Calculations on Si on Hf's site next to Zr on Hf's site in monoclinic HfO2 in P21/c (charge +1, spin 1/2, about C1 symmetry, nucleus: O with 1 Si at 1.78 Å, 1 Hf at 2.39 Å and 1 Zr at 2.52 Å, 2.18 Å from the atom with the most spin) with r2SCAN on HSE06 geometries yield a quadrupole coupling eQVzz/h of ¹⁷O of 6.96 MHz and a net spin on the atom (in its Voronoi cell) of 0.434 electrons.